First-principles data

crystal, space group, functional, net magnetization [μB/atom]
Ta3W4C3, I4/mmm, r2SCAN, 0.00